Simulation summary

compound & space group & case & functional & surface energy per unit area [J/m2] \\
\hline
LaNiAl(11-20) slab & P-62m, #189 & NSP calculation & r2SCAN meta-GGA & 1.12 \\
Li16Zn8Al16Se37S2(010) slab & P1, #1 & - & r2SCAN meta-GGA & 0.54 \\
NaCu4Cd2Ga5 & P4/mbm & (210) surface & r2SCAN meta-GGA & 0.72 \\
Y2Be2FeSi2O10(010) slab & P21/c, #14 & - & r2SCAN meta-GGA & 1.42 \\